Calculated properties

crystal  space group  theory  result
tetragonal BaY2MnS5  I4/mcm, No. 140  DFT (r2SCAN)  ⟨V_Bader⟩(Ba) 25.8 Å3; ⟨V_Bader⟩(Y) 14.4 Å3; ⟨V_Bader⟩(Mn) 12.7 Å3; ⟨V_Bader⟩(S) 27.2 Å3
cubic TlUS3  Pm-3m, No. 221  r2SCAN+rVV10  average electron effective mass 4.10 m_e
orthorhombic C5H6N2O2  Ibam, No. 72  r2SCAN+rVV10  ⟨V_Bader⟩(C) 7.8 Å3; ⟨V_Bader⟩(H) 5.4 Å3; ⟨V_Bader⟩(O) 16.7 Å3; ⟨V_Bader⟩(N) 12.0 Å3
triclinic BSeS  P-1, No. 2  r2SCAN+rVV10 shifted to the HSE06 gap  refractive index at 589 nm in a direction 30° from the a axis 1.88; 589 nm refractive index along an indicatrix axis inclined at 6° to b 2.42; index of refraction at 589 nm for light polarized 39° from the c-axis 2.77
MgRh6SiP3  P-6m2  DFT (r2SCAN)  average Mg Bader charge 1.66 e; average Rh Bader charge -0.30 e; average Si Bader charge 0.81 e; average P Bader charge -0.22 e
tetragonal Sc5Mg2Ag2Zn  P4/mbm, No. 127  DFT (r2SCAN)  average Sc Bader charge 1.27 e; average Mg Bader charge 0.56 e; average Ag Bader charge -2.46 e; average Zn Bader charge -2.55 e
C12H13ClO4  P-1  r2SCAN+rVV10  ⟨V_Bader⟩(C) 9.2 Å3; ⟨V_Bader⟩(H) 6.3 Å3; ⟨V_Bader⟩(O) 14.2 Å3; ⟨V_Bader⟩(Cl) 29.9 Å3
monoclinic Hf2ZrTiN4  P2/m, No. 10  DFT (r2SCAN)  atomic volume 11.3 A^3/atom